Compound  Symmetry  Case  Method  Electron affinity [eV]
Na2PdCl6  -  neutral Na-on-Pd antisite in a sheet, 36-atom cell  HSEsol  8.0
Zn$_{4}$HgS$_{2}$Te$_{3}$  Cm, No. 8  (010) facet, 4.1 Å thick film  HISS+SOC  3.0